r²SCAN+U run on Ag1 Cl6 Co1 Pu1 (No. 163) finished: Co-site μ_spin magnitude (incl. SOC) = 2.67 μ_B, Pu-site μ_spin magnitude (incl. SOC) = 4.56 μ_B
r²SCAN run on O4 Ru1 Sb1 (No. 14) finished: Ru-site μ_spin magnitude (incl. SOC) = 0.57 μ_B
r²SCAN+rVV10 run on americium diiodide (No. 14) finished: Am-site μ_spin magnitude (incl. SOC) = 6.57 μ_B, total spin magnetization with SOC = 6.87 μB per formula unit
r²SCAN run on Pd12 Sb3 V1 (No. 123) finished: V-site μ_spin magnitude (incl. SOC) = 1.99 μ_B
r²SCAN run on RuPt8 (I4/mmm) finished: Ru-site μ_spin magnitude (incl. SOC) = 1.88 μ_B, Pt-site μ_spin magnitude (incl. SOC) = 0.29 μ_B, total spin magnetization with SOC = 4.10 μB per formula unit
r²SCAN run on Fe3 Ir1 Ti4 (No. 123) finished: Fe-site μ_spin magnitude (incl. SOC) = 1.50 μ_B, total spin magnetization with SOC = 0.95 μB per formula unit
r²SCAN run on Ni2Pt6Al (C2/m) finished: Ni-site μ_spin magnitude (incl. SOC) = 0.96 μ_B, Pt-site μ_spin magnitude (incl. SOC) = 0.14 μ_B, total spin magnetization with SOC = 2.55 μB per formula unit
r²SCAN+rVV10 run on Cl4 I2 Np1 Rb2 (No. 12) finished: Np-site μ_spin magnitude (incl. SOC) = 2.75 μ_B
r²SCAN+rVV10 run on Cl6 Li1 Tc1 Tl1 (No. 163) finished: Tc-site μ_spin magnitude (incl. SOC) = 2.04 μ_B
r²SCAN+rVV10 run on Tl2PuO2Cl4 (C2/m) finished: Pu-site μ_spin magnitude (incl. SOC) = 1.49 μ_B, total spin magnetization with SOC = 1.87 μB per formula unit
r²SCAN run on O4 Pt2 Sr1 (No. 2) finished: Pt-site μ_spin magnitude (incl. SOC) = 0.02 μ_B
r²SCAN+U+rVV10 run on Br2 Ni5 O12 Te4 (No. 15) finished: Ni-site μ_spin magnitude (incl. SOC) = 1.68 μ_B
r²SCAN+rVV10 run on RbAgPuSe3 (Cmcm) finished: Pu-site μ_spin magnitude (incl. SOC) = 4.07 μ_B
r²SCAN run on Co2 Mn1 Ni1 Te6 (No. 146) finished: Ni-site μ_spin magnitude (incl. SOC) = 0.37 μ_B, Co-site μ_spin magnitude (incl. SOC) = 1.02 μ_B, Mn-site μ_spin magnitude (incl. SOC) = 3.79 μ_B, total spin magnetization with SOC = 5.37 μB per formula unit
r²SCAN run on CeIrSiH (P4/nmm) finished: Ce-site μ_spin magnitude (incl. SOC) = 0.78 μ_B
r²SCAN run on K5CmMo4O16 (No. 10) finished: size of the spin moment μS per curium atom with spin-orbit interaction included = 6.23 μ_B, total spin magnetization with SOC = 6.83 μB per formula unit
r²SCAN+U run on Bi1 Cr1 Ga2 O6 (No. 15) finished: Cr-site μ_spin magnitude (incl. SOC) = 2.44 μ_B
r²SCAN run on CmSb5O12 (No. 166) finished: size of the spin moment μS per curium atom with spin-orbit interaction included = 6.52 μ_B, total spin magnetization with SOC = 6.84 μB per formula unit
r²SCAN run on orthorhombic CuTa2O6 (Pmmm) finished: Cu-site μ_spin magnitude (incl. SOC) = 0.67 μ_B
r²SCAN run on Mn3Pd12Bi (P4/mmm) finished: Mn-site μ_spin magnitude (incl. SOC) = 4.19 μ_B, total spin magnetization with SOC = 14.73 μB per formula unit
r²SCAN+rVV10 run on K1 Li1 Np1 Se3 (No. 11) finished: Np-site μ_spin magnitude (incl. SOC) = 2.85 μ_B
r²SCAN+U run on Ce2 O9 Th3 (No. 119) finished: Ce-site μ_spin magnitude (incl. SOC) = 0.87 μ_B, total spin magnetization with SOC = 1.98 μB per formula unit
r²SCAN+U run on Am1 Ba1 Mn2 O5 (No. 123) finished: Mn-site μ_spin magnitude (incl. SOC) = 3.71 μ_B, Am-site μ_spin magnitude (incl. SOC) = 5.29 μ_B, total spin magnetization with SOC = 5.71 μB per formula unit
r²SCAN run on O6 Pt1 Rb3 Sr2 (No. 12) finished: Pt-site μ_spin magnitude (incl. SOC) = 0.16 μ_B
r²SCAN+rVV10 run on At1 Mn1 Se1 (No. 59) finished: Mn-site μ_spin magnitude (incl. SOC) = 4.01 μ_B, total spin magnetization with SOC = 4.07 μB per formula unit
r²SCAN+U run on Mn15SnO24 (R-3) finished: Mn-site μ_spin magnitude (incl. SOC) = 3.46 μ_B, total spin magnetization with SOC = 60.98 μB per formula unit
r²SCAN run on Fe2 Hf1 Ta1 (No. 123) finished: Fe-site μ_spin magnitude (incl. SOC) = 1.39 μ_B
r²SCAN+rVV10 run on Ba2 In1 S6 U1 (No. 14) finished: U-site μ_spin magnitude (incl. SOC) = 1.07 μ_B
r²SCAN run on Fe1 Mo2 W8 (No. 12) finished: Fe-site μ_spin magnitude (incl. SOC) = 2.68 μ_B
r²SCAN run on Co2 Pt3 Rh4 (No. 12) finished: Co-site μ_spin magnitude (incl. SOC) = 2.26 μ_B, Rh-site μ_spin magnitude (incl. SOC) = 0.60 μ_B, Pt-site μ_spin magnitude (incl. SOC) = 0.27 μ_B, total spin magnetization with SOC = 7.36 μB per formula unit
r²SCAN+U run on F4 Li1 Np1 (No. 15) finished: Np-site μ_spin magnitude (incl. SOC) = 3.38 μ_B
r²SCAN+U run on Ce1 Fr1 O8 S2 (No. 147) finished: Ce-site μ_spin magnitude (incl. SOC) = 0.94 μ_B, total spin magnetization with SOC = 0.99 μB per formula unit